We ran HSE06 on P on C's site next to a vacancy of C in 4H-SiC [P63mc] (on the hexagonal site of C and the quasi-cubic site of C, net spin 1 μB at charge +2 and 0 μB at charge +1, in a metastable form at charge +2) (remark: such values missed their lab check) and found that its emission width at 0 K (electron capture at charge +2) is 0.39 eV.